Simulation summary

We ran harmonic transition-state theory on rev-vdW-DF2 on the reaction CH3CH2I* → CH2CH2I* + H* on Ru(0001) precovered with 3.1 Me-amd per nm² (1.59 nm² cell, Me-amd: N,N'-dimethylacetamidinate) (remark: this method missed its lab check on clean surfaces' barriers; any barrier to entering the layer is left out; only an estimate, as no saddle converged; may be too fast, as any rise to the separated fragments isn't counted; a reactant or product has no intact minimum; further bonds break past the saddle) and found that its log10 of the reactive sticking probability at 300 °C, assuming no blocking by the layer is -3.9.
We ran harmonic transition-state theory on RPBE//rev-vdW-DF2 on the reaction (CH3)2NNH2* → CH3N(CH2)NH2* + H* on Rh(111) precovered with 1.3 hfac per nm² (1.57 nm² cell, hfac: hexafluoroacetylacetonate) (remark: any barrier to entering the layer is left out; may be too fast, as any rise to the separated fragments isn't counted) and found that its log10 of the reactive sticking probability at 300 °C, assuming no blocking by the layer is -6.7.
When the reaction MoOCl3* → MoOCl2* + Cl* on Mo(110) precovered with 7.1 CH3 per nm² (1.12 nm² cell) is calculated with harmonic transition-state theory on RPBE//rev-vdW-DF2 (remark: the barrier may be too high, as the path starts above the reactants' lowest state; the saddle has no imaginary mode on a rigid slab; the layer rearranges into a higher form than its reference, and a lower one may exist; an earlier saddle may be higher; may be too fast, as any rise to the separated fragments isn't counted), the log10 of the reactive sticking probability at 300 °C, assuming no blocking by the layer is -18.6.